- clean Si(111)-2×2 with adatoms, band of the antisymmetric deformation of CH3 bonded to Si (2 modes per cell) at the reacting site after the step SiH3CH3(g) → SiH2CH3* + H* (at an adatom and the nearest rest atom (bare Si and bare Si)), 1.5 nm² per periodic cell: DFT (PBEsol) (remark: not checked against measurements; the product may have lower forms) surface-normal component of the infrared intensity per cell 0.0 km/mol
- SiO2(101) (α-cristobalite, 4.9 NH2/nm²), band of the antisymmetric C-H stretch of CH3 bonded to N (the higher in wavenumber of 2 such; 2 modes per cell) at the reacting site after the step N-H* + Hf(NEtMe)4 → N-Hf(NEtMe)3* + HNEtMe, 1.6 nm² per periodic cell: DFT (PBEsol) (remark: not checked against measurements; one of several forms of this termination; the product may have lower forms) surface-normal component of the infrared intensity per cell 2.2 km/mol